DFT results

When InZnNb6 in No. 65 is calculated with r2SCAN meta-GGA, the magnitude of the In quadrupole coupling constant is 63.9 MHz and the highest NQR transition frequency for In is 10.5 MHz. We ran r2SCAN meta-GGA on BiZr5 in No. 65 and found that its magnetization is 0.031 T and its spin polarization P at the Fermi energy is 7 %. When KGa2VO6 in C2/c is calculated with r2SCAN meta-GGA, the minimum vanadium–oxygen bond distance d_min is 1.70 Å, the minimum gallium–oxygen bond distance d_min is 1.87 Å and the minimum potassium–oxygen bond distance d_min is 2.67 Å. We ran r2SCAN meta-GGA on CuPtLa2 in No. 38 and found that its minimum platinum–copper bond distance d_min is 2.83 Å, its minimum lanthanum–copper bond distance d_min is 3.07 Å and its minimum lanthanum–platinum bond distance d_min is 3.08 Å. When Ni6Ca3Ge2 in No. 229 is calculated with r2SCAN meta-GGA (remark: metallic, and in good metals electrons carry most of the heat), the Pugh's ratio B/G is 1.76, the longitudinal speed of sound is 5.32 km/s, the S-wave velocity VS is 3.03 km/s, the average elastic wave velocity vm is 3.36 km/s, the characteristic Debye temperature Θ is 399 K and the minimum lattice contribution to the thermal conductivity is 1.0 W/(m K). We ran r2SCAN meta-GGA on ZnPdRuSc in No. 47 and found that its minimum palladium–zinc bond distance d_min is 2.68 Å and its minimum scandium–ruthenium bond distance d_min is 2.68 Å. When In2MgS4 in No. 2 is calculated with r²SCAN + SOC, the magnitude of the valence-band spin splitting is 0.00 meV, the spin-splitting parameter α of the valence band is 0.00 eV Å, the SOC-induced conduction-band spin splitting is 0.00 meV and the linear spin-splitting coefficient of the conduction band is 0.00 eV Å. When La2CoCu3 in Pmm2 is calculated with r2SCAN meta-GGA, the ΔHf is -0.08 eV/atom. We ran r2SCAN meta-GGA on Rh2TiIn in I4/mmm and found that its plasma frequency ωp is 4.29 eV, its RMS Fermi velocity is 5.88 ×10⁵ m/s, its ρ0λ product is 15.9 ×10⁻¹⁶ Ω m², its lowest free-carrier plasma energy is 1.58 eV, its ħω_p (max) is 7.08 eV and its ρ0λ along the best axis is 5.95 ×10⁻¹⁶ Ω m². We ran r2SCAN meta-GGA on tetragonal YC2 in No. 139 and found that its compression modulus is 120 GPa. When Sn6Ru4Sc in No. 121 is calculated with r2SCAN meta-GGA, the ⟨ε2^inter⟩ (800–2500 nm) is 19. When Rb3USn2S6 in C2/m is calculated with r²SCAN+rVV10, the ΔE_hull is 5 meV/atom, the cohesive energy (E_coh) is 4.08 eV/atom, the ρ is 4.55 g/cc and the E_form (SOC) is -1.262 eV/atom. We ran r2SCAN meta-GGA on Rh2La3Ge4 in No. 12 (remark: metallic, and in good metals electrons carry most of the heat) and found that its Pugh's ratio B/G is 2.61, its longitudinal speed of sound is 4.22 km/s, its S-wave velocity VS is 2.13 km/s, its average elastic wave velocity vm is 2.38 km/s, its characteristic Debye temperature Θ is 250 K and its minimum lattice contribution to the thermal conductivity is 0.58 W/(m K). When TcCu2TlCl8 in No. 2 is calculated with r²SCAN+rVV10, the net spin moment is 0.00 Bohr magnetons per atom. When WRbCsS4 in No. 11 is calculated with r²SCAN+rVV10, the CBM effective mass is 2.40 m_0. We ran r²SCAN+U on PtFeSr2O6 in No. 12 and found that its absolute value of the spin moment μS at the Fe site (SOC included) is 3.90 Bohr magnetons, its absolute value of the spin moment μS at the Pt site (SOC included) is 0.03 Bohr magnetons, its absolute value of the spin moment μS at the O site (SOC included) is 0.07 Bohr magnetons and its total spin magnetic moment with spin-orbit coupling is 0.09 μB per formula unit. When TaNi6Zn5 in Cmmm is calculated with r2SCAN meta-GGA, the Re εr at 633 nm wavelength is -3.9 and the imaginary dielectric function ε2(633 nm) is 32. We ran r²SCAN+rVV10 on C5H7N3 in No. 19 and found that its CBM effective mass is 4.00 m_0. When SrPd4As2 in Cmmm is calculated with r2SCAN meta-GGA, the mean Sr Bader volume is 18.1 Å^3, the mean Pd Bader volume is 18.4 Å^3 and the mean As Bader volume is 19.4 Å^3. When In2CdNa in No. 63 is calculated with r2SCAN meta-GGA, the N_4d(EF) of Cd in states/(eV·Cd atom) is 0.008, the N_5s(EF) of In in states/(eV·In atom) is 0.068 and the N_5p(EF) of In in states/(eV·In atom) is 0.32. We ran r²SCAN+U on V3Mo(PO4)6 in P1 and found that its Mo 4d electron count per atom (filled states) is 3.6, its centroid of the occupied Mo 4d PDOS (E_VBM = 0) is -3.96 eV, its V 3d electron count per atom (filled states) is 2.8, its centroid of the occupied V 3d PDOS (E_VBM = 0) is -4.99 eV, its P 3p electron count per atom (filled states) is 1.0 and its centroid of the occupied P 3p PDOS (E_VBM = 0) is -6.39 eV. When CoCaF6 in No. 148 is calculated with HSE06 hybrid DFT, the calculated Eg^dir is 3.83 eV. When 193Ir Mössbauer spectroscopy of Ir3Rh2V3 in No. 71 is calculated with r2SCAN meta-GGA, the average isomer shift relative to Ir metal is 1.22 mm/s. When C3H3CuN2 in P21/c is calculated with HSE06 hybrid DFT, the calculated band gap is 3.89 eV.